{"formula": "RuTi3 (110)", "sg": "P4/mmm, no. 123", "case": "d_slab = 6.4 Å", "xc": "HSE06 hybrid DFT", "calculated energy band gap [eV]": 0.0}
{"formula": "HfTi2O", "sg": "Cmmm", "case": "(100) surface, 6.9 Å film", "xc": "r2SCAN meta-GGA", "N(E) within ~0.2 eV of EF [states/eV per atom]": 1.005}
{"formula": "tetragonal YOCl", "case": "O-site N, substitution level 1/8", "xc": "r2SCAN meta-GGA", "substitution energy E_sub [eV]": 5.9}
{"formula": "Ti5Ge3", "sg": "P6_3/mcm, no. 193", "case": "Ti-site W (8-fold site), substitution level 1/20", "xc": "OFR2", "remark": "doubtful: it includes the strain energy of another functional's geometry", "substitution energy E_sub [eV]": 1.0}